First-principles data

Ge dangling bond (backed by two Ge and one O) with P in place of the Ge near the interface of HfO2 on Ge(001), 0.3 Å from the bottom HfO₂/Ge(001) interface (interface 2), on the Ge side by TASK (remark: one site in one model; shallow levels aren't counted; includes a wider rearrangement of the stack) → stable charge with the Fermi level at the VBM of Ge 0.00 e, stable charge with the Fermi level at the CBM of Ge -2 e
interstitial H atom near the interface of a GeO₂ layer on Ge(001), 2.4 Å from interface 1 in a-GeO₂, bonded to 1 O for q = +1 and to 1 O for q = -1 by HISS (remark: one site in one model; shallow levels aren't counted; the H stays a proton, with its electrons on the stack's own atoms; its depth differs with its charge) → stable charge with the Fermi level at the VBM of Ge 1 e, stable charge with the Fermi level at the CBM of Ge -1 e